Simulation summary

PBE0-D3(BJ)//ωB97X-D3(BJ) gives the gas-phase dissociative electron attachment e⁻ + PMe2(NHMe) → PMe(NHMe) + CH3⁻ (remark: not checked against measurements) a thermochemical threshold energy at 0 K of 2.91 eV.

CCSD(T)//ωB97X-D3(BJ) predicts that the gas-phase ion-pair formation e⁻ + PhNHMe → Ph⁻ + NHMe⁺ (rearranged) + e⁻ (parent molecule: N-methylaniline) (remark: not checked against measurements) has a thermochemical threshold energy at 0 K of 9.11 eV.

B2GP-PLYP-D3(BJ)//ωB97X-D3(BJ) predicts that the electron-attachment-induced cleavage of vapor-phase BCl2Br into neutral BClBr and the atomic chlorine anion (remark: not checked against measurements) has a thermochemical threshold energy at 0 K of 1.47 eV.

r²SCAN-D4//ωB97X-D3(BJ) predicts that the gas-phase dissociative electron attachment e⁻ + CF3C≡CH → CF2CCH⁻ + F (parent molecule: 3,3,3-trifluoropropyne) (remark: not checked against measurements) has a thermochemical threshold energy at 0 K of 3.70 eV.

ωB97M-V//ωB97X-D3(BJ) predicts that the gas-phase dissociative electron attachment e⁻ + IrOF2 → IrOF⁻ + F (remark: not checked against measurements) has a thermochemical threshold energy at 0 K of 0.78 eV.

CCSD(T)//ωB97X-D3(BJ) predicts that the gas-phase dissociative electron attachment e⁻ + CH2OMe → CH3OCH + H⁻ (parent molecule: methoxymethyl radical) (remark: not checked against measurements) has a thermochemical threshold energy at 0 K of 2.67 eV.

CCSD(T)//ωB97X-D3(BJ) gives dissociative ionization of gaseous ScOF into ScF + O⁺ + 2 e⁻ by electron impact (remark: not checked against measurements) a thermochemical threshold energy at 0 K of 20.16 eV.

ωB97M-V//ωB97X-D3(BJ) gives dissociative ionization of gaseous Pb(OH)4 to Pb(OH)3⁺ + OH + 2e⁻ by electron impact (remark: not checked against measurements) a thermochemical threshold energy at 0 K of 11.20 eV.

ωB97M-V//ωB97X-D3(BJ) predicts that the gas-phase dissociative electron attachment e⁻ + GeClI2 → GeClI⁻ + I (remark: not checked against measurements) has a thermochemical threshold energy at 0 K of -0.87 eV.

B2GP-PLYP-D3(BJ)//ωB97X-D3(BJ) predicts that the gas-phase dissociative ionization e⁻ + ZrCp(NH2) → ZrCp⁺ + NH2 + 2 e⁻ (remark: not checked against measurements) has a thermochemical threshold energy at 0 K of 9.85 eV.

r²SCAN-D4//ωB97X-D3(BJ) gives gas-phase dissociative attachment (e + CoCl(CO) → CO + CoCl⁻) (remark: not checked against measurements) a thermochemical threshold energy at 0 K of 0.76 eV.

PBE0-D3(BJ)//ωB97X-D3(BJ) predicts that the gas-phase dissociative electron attachment e⁻ + HfCp2(OH) → HfCp(OH)⁻ + Cp (remark: not checked against measurements) has a thermochemical threshold energy at 0 K of 4.10 eV.

ωB97M-V//ωB97X-D3(BJ) gives the dipolar dissociation (DD) channel e⁻ + ZrO(OH)2 → O⁻ + [Zr(OH)2]⁺ + e⁻ (gas phase) (remark: not checked against measurements) a thermochemical threshold energy at 0 K of 12.09 eV.

B2GP-PLYP-D3(BJ)//ωB97X-D3(BJ) predicts that the gas-phase dissociative ionization e⁻ + AlMe2(NMe2) → AlMe(NMe2)⁺ + CH3 + 2 e⁻ (remark: not checked against measurements) has a thermochemical threshold energy at 0 K of 9.69 eV.

B2GP-PLYP-D3(BJ)//ωB97X-D3(BJ) gives the gas-phase dissociative ionization e⁻ + Hf(OMe)3(SMe) → Hf(OMe)2(SMe)⁺ + OCH3 + 2 e⁻ (remark: not checked against measurements) a thermochemical threshold energy at 0 K of 11.26 eV.

B2GP-PLYP-D3(BJ)//ωB97X-D3(BJ) gives the gas-phase ion-pair formation e⁻ + InMe(NEtMe) → In(NEtMe)⁺ + CH3⁻ + e⁻ (remark: not checked against measurements) a thermochemical threshold energy at 0 K of 7.54 eV.

r²SCAN-D4//ωB97X-D3(BJ) predicts that the electron-attachment-induced cleavage of vapor-phase SiH2FBr into neutral SiH2F and the atomic bromine anion (remark: not checked against measurements) has a thermochemical threshold energy at 0 K of 0.74 eV.

PBE0-D3(BJ)//ωB97X-D3(BJ) gives the dipolar dissociation (DD) channel e⁻ + MoO2Cl2(AsH3) → Cl⁻ + [MoO2Cl(AsH3)]⁺ + e⁻ (gas phase) (remark: not checked against measurements) a thermochemical threshold energy at 0 K of 7.41 eV.

r²SCAN-D4//ωB97X-D3(BJ) gives the gas-phase dissociative ionization e⁻ + AlMe(OSiH3) → Al(OSiH3)⁺ + CH3 + 2 e⁻ (remark: not checked against measurements) a thermochemical threshold energy at 0 K of 10.18 eV.

ωB97M-V//ωB97X-D3(BJ) predicts that the dipolar dissociation (DD) channel e⁻ + RuI3 → I⁻ + [RuI2]⁺ + e⁻ (gas phase) (remark: not checked against measurements; a ground state's spin is unsure) has a thermochemical threshold energy at 0 K of 7.50 eV.

ωB97M-V//ωB97X-D3(BJ) gives the gas-phase dissociative ionization e⁻ + Mo(NtBu)Br2 → MoBr2⁺ + NtBu + 2 e⁻ (remark: not checked against measurements) a thermochemical threshold energy at 0 K of 13.33 eV.

B2GP-PLYP-D3(BJ)//ωB97X-D3(BJ) gives gas-phase negative ion formation via e⁻ + CoBr(CO) → Co(CO)⁻ + Br (remark: not checked against measurements) a thermochemical threshold energy at 0 K of 3.55 eV.

r²SCAN-D4//ωB97X-D3(BJ) predicts that the gas-phase dissociative ionization e⁻ + TiCp(NMe2) → Ti(NMe2) + Cp⁺ + 2 e⁻ (remark: not checked against measurements; a ground state's spin is unsure) has a thermochemical threshold energy at 0 K of 12.39 eV.

r²SCAN-D4//ωB97X-D3(BJ) gives the reaction CoCl2(g) + e⁻ → CoCl⁺(g) + Cl(g) + 2e⁻ (remark: not checked against measurements) a thermochemical threshold energy at 0 K of 13.04 eV.